the reactant complex of the gas-phase protolysis Ta(CH3O)5 + HCl → Ta(CH3O)4Cl + CH3OH, singlet | ωB97M-V//ωB97X-D3(BJ) (remark: not checked against measurements) | enthalpy relative to the separated reactants at 298 K -27.7 kJ mol⁻¹
reactant adduct in the vapor-phase protolysis step NiCl2 + HBr → NiBrCl + HCl, triplet electronic state | ωB97M-V//ωB97X-D3(BJ) (remark: not checked against measurements) | enthalpy relative to the separated reactants at 298 K -38.5 kJ mol⁻¹
pre-reactive complex for the silylation reaction MoI4 + SiH2Cl2 → Mo(SiHCl2)I3 + HI in the gas phase, triplet electronic state | PBE0-D3(BJ)//ωB97X-D3(BJ) (remark: not checked against measurements) | enthalpy relative to the separated reactants at 298 K -12.5 kJ mol⁻¹
pre-reaction complex of the gas-phase ligand exchange TaH(CH3O)4 + BH3 → TaH2(CH3O)3 + BH2OCH3, S = 0 | r²SCAN-D4//ωB97X-D3(BJ) (remark: not checked against measurements) | enthalpy relative to the separated reactants at 298 K -176.2 kJ mol⁻¹
TiH2Br2···AlH2Br product complex formed by gas-phase ligand exchange between TiHBr3 and AlH3, S = 0 | PBE0-D3(BJ)//ωB97X-D3(BJ) (remark: not checked against measurements) | enthalpy relative to the separated reactants at 298 K -123.8 kJ mol⁻¹
pre-reaction complex of the gas-phase protolysis NbI5 + HN(CH3)2 → Nb(N(CH3)2)I4 + HI, S = 0 | ωB97M-V//ωB97X-D3(BJ) (remark: not checked against measurements) | enthalpy relative to the separated reactants at 298 K -104.0 kJ mol⁻¹
post-reactive complex for Co(CH2CHCH2)(CO)3 + Si2Cl6 → Co(SiCl3)(CO)3 + SiCl3CH2CHCH2 (silylation, gas phase), S = 0 | ωB97M-V//ωB97X-D3(BJ) (remark: not checked against measurements) | enthalpy relative to the separated reactants at 298 K -112.8 kJ mol⁻¹
an intermediate of the gas-phase silylation Rh(MeCp)(chd) + SiH4 → Rh(SiH3)(chd) + MeCpH, singlet, whose only reacting bonds are the old Rh-C and the new Rh-Si, off the path; MeCpH: 1-methylcyclopentadiene, chd: 1,3-cyclohexadiene | ωB97M-V//ωB97X-D3(BJ) (remark: not checked against measurements) | enthalpy relative to the separated reactants at 298 K -18.4 kJ mol⁻¹
pre-reaction complex of the gas-phase ligand exchange RhHF5 + AlH3 → RhH2F4 + AlH2F, total spin 3/2 | ωB97M-V//ωB97X-D3(BJ) (remark: not checked against measurements; a species has a lower, rearranged form) | enthalpy relative to the separated reactants at 298 K -408.7 kJ mol⁻¹
reaction intermediate for the protolytic cleavage Ta(NH2)I4 + NH3 → Ta(NH2)2I3 + HI (gas phase), singlet spin state, no reacting bonds other than H–N (old) and Ta–N (new) | PW6B95-D3(BJ)//ωB97X-D3(BJ) (remark: not checked against measurements) | enthalpy relative to the separated reactants at 298 K 4.9 kJ mol⁻¹
reactant complex of the gas-phase protolysis Sc(Me-amd)3 + CH3OH → Sc(Me-amd)2(CH3O) + HMe-amd, singlet; HMe-amd: N,N'-dimethylacetamidine, Me-amd: N,N'-dimethylacetamidinate | PBE0-D3(BJ)//ωB97X-D3(BJ) (remark: not checked against measurements) | enthalpy relative to the separated reactants at 298 K -47.7 kJ mol⁻¹
the product complex of the gas-phase protolysis AlH(CH3)2 + H2O2 → AlH(CH3)(OOH) + CH4, singlet | PBE0-D3(BJ)//ωB97X-D3(BJ) (remark: not checked against measurements) | enthalpy relative to the separated reactants at 298 K -152.5 kJ mol⁻¹
reactant adduct in the vapor-phase protolysis step Ta(CH3O)Br4 + CH3OH → Ta(CH3O)2Br3 + HBr, S = 0 | r²SCAN-D4//ωB97X-D3(BJ) (remark: not checked against measurements) | enthalpy relative to the separated reactants at 298 K -86.7 kJ mol⁻¹
reactant complex of the gas-phase abstraction Cu(Me-amd) + CH3 → Cu(CH3NC(CH3)NCH2) + CH4, doublet; Me-amd: N,N'-dimethylacetamidinate | PBE0-D3(BJ)//ωB97X-D3(BJ) (remark: not checked against measurements) | enthalpy relative to the separated reactants at 298 K -169.4 kJ mol⁻¹
the product complex of the gas-phase ligand exchange Ru(acac)2(CO)2 + Al(CH3)3 → Ru(acac)(CH3)(CO)2 + Al(acac)(CH3)2, singlet; acac: acetylacetonate | PW6B95-D3(BJ)//ωB97X-D3(BJ) (remark: not checked against measurements) | enthalpy relative to the separated reactants at 298 K -171.1 kJ mol⁻¹
reactant complex of the gas-phase ligand exchange TaCp(CO)4 + AlH3 → TaH(CO)4 + AlH2Cp, S = 0 | ωB97M-V//ωB97X-D3(BJ) (remark: not checked against measurements) | enthalpy relative to the separated reactants at 298 K -40.7 kJ mol⁻¹